Calculated properties

Q: What does PET-OMat-S (machine-learned potential) give for orthorhombic CrNbS4 (Cmmm) (uniaxial [001] strain of +2%)?
A: The mean atomic volume is 19.4 Å3/atom.